Computed values

compound & symmetry & case & theory & remark & result \\
\hline
Si2Te & - & neutral Si-on-Te antisite in a sheet, 24-atom cell, Si-rich & hybrid DFT (HSE06) & doubtful: it includes the strain energy of another functional's geometry & formation energy 1.4 eV \\
MnNi$_4$ & C2/m, monoclinic & - & vdW-DF2 & - & calculated band gap 0.0 eV \\
CoF$_4$Mg & Cmmm, orthorhombic & +1% (001) epitaxial strain, {001} in tetragonal indexing & SCAN & - & maximum site-projected spin moment 2.771 μB \\
InRuSc & I4mm, tetragonal & (110) surface, d$_{slab}$ = 9.5 Å & DFT (r2SCAN) & - & mean nearest-neighbour (NN) spacing 2.680 angstrom; film thickness (nucleus to nucleus) 7.395 angstrom; shortest interatomic distance 2.548 angstrom \\